Simulation summary

When a surface Ge atom (bonded to 3 Si, and to C of the adsorbate; 0.6 Å below the adsorbate-free surface's top heavy atom) beside intact adsorbed CO2 on uncovered (100) face of Si0.5Ge0.5, reconstructed into asymmetric dimers with primitive (2×2) periodicity (coverage 0.82 per nm²) is calculated with r2SCAN+rVV10 (remark: one random arrangement of the alloy), the minimum Ge–Si bond length is 2.38 angstrom, the longest Ge–Si bond length is 2.40 angstrom and the surface–adsorbate Ge–C bond length is 2.08 angstrom.